gas-phase reaction e + AlH₃(AsH₃) → AsH₃⁺ + AlH₃ + 2e by B2GP-PLYP-D3(BJ)//ωB97X-D3(BJ) (remark: not checked against measurements) → thermochemical threshold energy at 0 K 10.12 eV
AlMe2(OiPr) adsorbed on TiN(111), with a full layer of O in the places of the next N, and H on one O in three, undissociated, 1.08 molecules/nm² by rev-vdW-DF2 (remark: not checked against measurements; an idealized termination; counts from the monomer, though the vapour can be largely dimers; at best metastable, as a reacted form is lower in r2SCAN+rVV10) → adsorption energy (negative if bound) -0.62 eV
ligand dissociation AlH₃(N(CH₃)₃)* → AlH₃* + N(CH₃)₃* on the Al/Ir-terminated (110) facet of IrAl by r²SCAN+rVV10//rev-vdW-DF2 (remark: this method puts whole depositions too far uphill; a bond is so stretched that an adsorbate may be little more than its pieces) → reaction energy (each species adsorbed separately) 0.28 eV
gaseous IrBr4⁺, singlet, cation of: iridium tetrabromide by ωB97X-D3(BJ) → zero-point energy 0.094 eV, lowest harmonic wavenumber 47 cm-1, highest harmonic wavenumber 319 cm-1
hexagonal lanthana (P-3m1), vacant O site (Vac_O), O site with 6 La ligands, mean bond length 2.73 Å, net spin moment 0 μB when the charge is +2 and 1 μB when it is +1, metastable geometry at charge +2 by HSE06 (remark: the host also self-traps holes; such energies were too low in their lab check) → vertical emission energy if radiative (hole capture at charge +1) 2.22 eV, vertical photoionization energy (hole release from charge +2) 4.09 eV
amorphous oxide of Ga and Zn in the atomic ratio 1:5, O atom (bonded to 4 Zn at 1.95 to 2.02 Å) (the lower in coupling of 2 such), undefected host, quenched structure no. 1 by HSE06 on r²SCAN geometries (remark: such values missed their lab check; a learned potential made the glass) → quadrupole coupling C_Q of ¹⁷O 0.83 MHz
wurtzite GaN (P63mc), K on Ga's site, in its lowest form at each charge by r2SCAN (remark: the spin is unsure; not checked against measurements) → lowest principal value of the elastic dipole (positive if it expands the crystal) (charge 0) 16.7 eV, middle principal value of the elastic dipole (positive if it expands the crystal) (charge 0) 18.8 eV, highest principal value of the elastic dipole (positive if it expands the crystal) (charge 0) 18.8 eV
amorphous In-Ga-Zn oxide (In:Ga:Zn = 4:1:1), In atom (bonded to 6 O; 2.72 Å from the defect) at interstitial H (charge +1; as a hydroxyl; nearest metals In at 2.7 Å, Ga at 2.7 Å, In at 2.7 Å, In at 2.8 Å and In at 2.9 Å) by HSE06 on r²SCAN geometries (remark: such values missed their lab check, which had only other elements; a learned potential made the glass) → quadrupole coupling C_Q of ¹¹⁵In 227 MHz